Computed values

HSE06 (partly with r2SCAN force constants) + T-matrix and Boltzmann transport predicts that Mn at the C position in 4H-silicon carbide (P63mc, No. 186) (polytype 4H, Mn relaxed away from the quasi-cubic C position, resembling a vacancy–interstitial pair, defect charge +2, 3 unpaired electrons, phonon scattering by carriers excluded, mean over directions) (remark: the same calculation in r2SCAN missed its lab check on dopants that give free carriers; the defect's scattering is probably a little low; leaves out scattering by the defect's spin or reorientation; from a small supercell, whose images affect the defect strongly) has a κ_lat(300 K) at a defect concentration of 1×10¹⁷ cm⁻³ of 468 W/m-K, a lattice thermal conductivity at room temperature for a defect concentration of 1 × 10¹⁸ cm⁻³ of 438 W/m-K, a lattice thermal conductivity (LTC) with 1 × 10^19 defects/cm^3 at room temperature of 314 W/m-K and a phonon thermal conductivity at room temperature and a defect density of 1 × 10²⁰ cm⁻³ of 151 W/m-K.